V_O with added Cl near the a-SiO$_2$/a-InGaZnO$_4$ interface (model 2), a-SiO$_2$ side of interface 1, d = 5.7 Å
functional: TASK
remark: one site in one model; shallow levels aren't counted
charge state stable throughout the band gap of amorphous InGaZnO$_4$: 1 e

Sn_Ga near the a-Al$_2$O$_3$/a-InGaZnO$_4$ interface, a-InGaZnO$_4$ side of interface 1, d = 6.9 Å
functional: TASK
remark: one site in one model; shallow levels aren't counted
charge state stable throughout the band gap of amorphous InGaZnO$_4$: 1 e